r2SCAN+rVV10 gives HexSH adsorbed on dried amorphous SiO2, with strained, exposed Si and 1.4 free OH per nm² (undissociated, 0.69 molecules/nm²) (remark: one small patch, and a learned potential made the glass; the surface is metastable, as it has a lower form) a shortest bond from adsorbate S to surface Si of 2.34 Å and a largest change in S-C bond length on adsorption of 0.011 Å.

transition-state theory on optB88-vdW//r2SCAN+rVV10 predicts that the reaction TaCl5 → TaCl4* + Cl* at a full inhibitor layer of aniline (bound by aniline → C6H6N* + ½ H2; 2.0 per nm²) on bare W(110) (1.48 nm² cell, gas at 10 Pa) (remark: not checked against measurements; the inhibitors move aside, over an unknown barrier; with estimated vibrations) has a log10 of the net rate per site in s⁻¹, ignoring competing reactions (250 °C) of 4.1, a log10 of the net rate per site in s⁻¹, ignoring competing reactions (400 °C) of 4.0 and a log10 of the net rate per site in s⁻¹, ignoring competing reactions (550 °C) of 4.0.

ωB97M-V//ωB97X-D3(BJ) gives the gas-phase dissociative electron attachment e⁻ + SnF3 → SnF2⁻ + F (remark: not checked against measurements) a thermochemical threshold energy at 0 K of 1.50 eV.

DFT (LDA) gives WSe2 (3 layers, stacked AbA BcB CaC) (site order: bottom to top, uppercase = anion) (remark: not checked against measurements; the LDA lacks long-range dispersion) an interlayer binding energy (per interface) of 12.50 meV/Å².

rev-vdW-DF2 predicts that solid Co(tBu-dad)2 (molecular crystal, space group P212121, 4 formula units per primitive cell) has a density of 1.200 g/cm³, a shortest lattice constant of 9.144 Å, a middle lattice constant of 13.395 Å and a longest lattice constant of 17.865 Å.

B2GP-PLYP-D3(BJ)//ωB97X-D3(BJ) gives Cl⁺ fragment ion production via e⁻ + SiCl3(NH2) → SiCl2(NH2) + Cl⁺ + 2e⁻ in the gas phase (remark: not checked against measurements) a thermochemical threshold energy at 0 K of 17.57 eV.

r2SCAN+rVV10 predicts that NiAl(110) slab, initially bare, with N surface coverage of 8.7 atoms per square nanometre (surface area of 0.92 nm² per cell) (remark: a rebuilt layer, which a real surface needn't reach; r2SCAN+rVV10's magnetism here may be an artefact; this coverage is unstable against its neighbours, or a lower structure was missed) has a mean Bader charge before the modification (surface Ni bonded to 1 N of the added atoms) of -1.79 e, a mean Bader charge after the modification (surface Ni bonded to 1 N of the added atoms) of -0.69 e, a mean length of the intact back bonds to Al before the modification (surface Ni bonded to 1 N of the added atoms) of 2.458 Å and a mean length of the intact back bonds to Al after the modification (surface Ni bonded to 1 N of the added atoms) of 2.557 Å.

r2SCAN-D4//ωB97X-D3(BJ) gives the SiH3⁺ + SiH3⁻ channel in electron-impact dissociation of gas-phase Si2H6 (remark: not checked against measurements) a thermochemical threshold energy at 0 K of 10.08 eV.

DFT-r2SCAN gives an In atom (bonded to 6 O; 2.89 Å from the defect) at interstitial H (charge +1; as a hydroxyl; nearest metals Ga at 2.5 Å, Ga at 2.6 Å, Ga at 2.7 Å, In at 2.8 Å and Zn at 2.8 Å) in amorphous InGaZnO4 (cooled at 270 K/ps) (remark: such values missed their lab check, which had only other elements; a learned potential made the glass) a quadrupole coupling C_Q of ¹¹⁵In of -272 MHz and a field-gradient asymmetry η of 0.52.

harmonic transition-state theory on RPBE//rev-vdW-DF2 gives decomposition of adsorbed CH2OH to adsorbed CH2 and adsorbed OH on Co/Si-terminated CoSi(100) a log10 of the forward rate constant in s⁻¹ (200 °C) of 11.9, a log10 of the forward rate constant in s⁻¹ (300 °C) of 12.2, a log10 of the forward rate constant in s⁻¹ (400 °C) of 12.3 and a log10 of the backward rate constant in s⁻¹ (300 °C, per site at unit coverages) of 2.9.

r2SCAN+rVV10 gives an unsupported 3-cation-layer (010) slab cleaved from ferroelectric o-HfO2 (Pca21) (bulk P ∥ c, clean slab) (remark: not checked against measurements; it may have no barrier to the lower form; only metastable) an effective coordination number in cation layer 1 (counted from the face with the higher vacuum level) of 4.7, an effective coordination number in cation layer 2 (counted from the face with the higher vacuum level) of 6.7 and an effective coordination number in cation layer 3 (counted from the face with the higher vacuum level) of 5.4.

r2SCAN with semicore states predicts that an O atom (bonded to 4 In at 2.09 to 2.27 Å) in non-crystalline In–Ga–Zn oxide with [In]:[Ga]:[Zn] = 10:1:1 (sample 4, generated by quenching, no defect introduced) (remark: such values missed their lab check; a learned potential made the glass) has a quadrupole coupling C_Q of ¹⁷O of -1.69 MHz.

r2SCAN+rVV10//rev-vdW-DF2 gives the reaction Si2* → 2 Si* on Si-terminated TaSi2(10-12) (remark: the same calculation in rev-vdW-DF2 missed its lab check; the surface itself rearranges; the saddle has no imaginary mode on a rigid slab) an activation barrier from the adsorbed reactant of 0.83 eV.

transition-state theory on rev-vdW-DF2//r2SCAN+rVV10 (no better than guessing on published processes) predicts that the initial uptake of W(CO)6 with no inhibitor on pristine TiN(100) against an amorphous Al2O3 surface carrying 7.2 OH groups per nm² (at 10 Pa precursor) (remark: this method missed its lab check on sticking probabilities; first steps on ideal surfaces, not a film's selectivity; one patch of a glass that a learned potential made; the limits are for a further step that takes 1 s or no time; the slab has a lower form; this approach missed its lab check on selectivity) has a lower limit of log10 of the uptake rate on TiN(100) over that on Al2O3 (150 °C) of 8.0, a lower limit of log10 of the uptake rate on TiN(100) over that on Al2O3 (250 °C) of 3.7, a lower limit of log10 of the uptake rate on TiN(100) over that on Al2O3 (350 °C) of 0.8, a upper limit of log10 of the uptake rate on TiN(100) over that on Al2O3 (150 °C) of 13.7, a upper limit of log10 of the uptake rate on TiN(100) over that on Al2O3 (250 °C) of 11.5 and a upper limit of log10 of the uptake rate on TiN(100) over that on Al2O3 (350 °C) of 9.6.

DFT-r2SCAN predicts that the V_{N} defect in hexagonal gallium mononitride (in the q = +1 charge state) (remark: such values missed their lab check, which had only other elements) has an initial-state Ga 2p binding-energy shift from the perfect crystal (mean over 3 atoms 1.9 Å from the defect's centre) of 0.98 eV and an initial-state Ga 2p binding-energy shift from the perfect crystal (one atom 2.0 Å from the defect's centre) of 1.04 eV.

DFT-HSE06 gives the N_{O} defect in rhombohedral lanthanum aluminium oxide (space group R-3c) (global-minimum configuration found for each charge state) (remark: rough, as the host's stress is far from linear; not checked against measurements) a change in formation energy at a hydrostatic volume change of -1.5% (charge -1, Fermi level at the valence band top) of 55 meV, a change in formation energy at a hydrostatic volume change of +1.5% (charge -1, Fermi level at the valence band top) of -54 meV, a change in formation energy at +2% biaxial strain in the (001) plane (charge -1, Fermi level at the valence band top) of -178 meV, a change in formation energy at -1% strain under uniaxial stress along [100] in the most favourable orientation (charge -1, Fermi level at the valence band top) of -108 meV and a change in formation energy at +1% strain under uniaxial stress along [100] in the most favourable orientation (charge -1, Fermi level at the valence band top) of -61 meV.

ωB97M-V//r2SCAN+rVV10 predicts that tricarbonyl(trimethylenemethane)ruthenium adsorbed on a full inhibitor layer of (dimethylamino)trimethylsilane (bound by SiMe3(NMe2) + H* → SiC3H9* + C2H7N; 3.4 per nm²), less one molecule per cell, on amorphous TiO2 surface bearing 4.1 OH groups per nm² (A = 1.46 nm² per cell) (remark: not checked against measurements; one patch of a glass that a learned potential made) has a molecular adsorption energy (negative if bound) of -0.66 eV.

B2GP-PLYP-D3(BJ)//ωB97X-D3(BJ) predicts that the gas-phase dissociative electron attachment e⁻ + MoOClBr → MoClBr + O⁻ (remark: not checked against measurements) has a thermochemical threshold energy at 0 K of 5.52 eV.

HSE06 on r2SCAN+rVV10 geometries gives tetragonal P42/nmc ZrO2 (epitaxially strained to the (111) plane of the polar phase at +1% biaxial strain, in its own lowest-energy orientation) (remark: the same calculation in r2SCAN+rVV10 missed its lab check) an energy relative to the polar Pca21 film of 30.7 meV per formula unit.

scalar-relativistic r2SCAN predicts that the rhodium–mercury neutral-atom pair in isolation (energetically lowest electronic state obtained) has an energy of the next electron configuration found above the lowest (0.4 Å apart) of 0.85 eV, an energy of the next electron configuration found above the lowest (0.45 Å apart) of 0.34 eV, an energy of the next electron configuration found above the lowest (0.5 Å apart) of 0.86 eV, an energy of the next electron configuration found above the lowest (0.9 Å apart) of 0.96 eV, an energy of the next electron configuration found above the lowest (1 Å apart) of 0.48 eV and an energy of the next electron configuration found above the lowest (1.1 Å apart) of 0.10 eV.

scalar-relativistic CCSD(T) gives an isolated pair of neutral Rh atoms (lowest electronic state found, head-on collision, by centre-of-mass energy) (remark: not checked against measurements; less sure, as one determinant describes the pair poorly) a distance of closest approach (at 1000 eV) of 0.693 Å.

r2SCAN+rVV10 predicts that the reaction NMe2* → MeN=CH2* + H* (ligand's decomposition on a metal; following HNMe2 → NMe2* + H) on Ir(111) surface, no adsorbates or surface termination groups (A = 1.02 nm² per surface cell) (remark: not checked against measurements) has a reaction energy of -0.36 eV and a reaction energy (to the product, at the best site found) of -0.47 eV.

RPBE//rev-vdW-DF2 predicts that the reaction Al(dmap)* → Al* + dmap* on Al-terminated θ-CuAl2(001) (dmap: 1-dimethylamino-2-propoxide) (remark: this method puts whole depositions too far uphill) has a reaction energy (each species adsorbed separately) of -0.02 eV.

RPBE on rescaled r2SCAN geometries gives a freestanding 0.63 nm thick membrane with (110) surface orientation, made of cubic ruthenium monoaluminide (space group Pm-3m) (thickness: 3 atomic layers, adsorbate: N (ordered, top side only), coverage: 7.9 atoms/nm²) (remark: this method missed its lab check on elements' work functions) a work function (mean of the top and bottom faces) of 5.07 eV.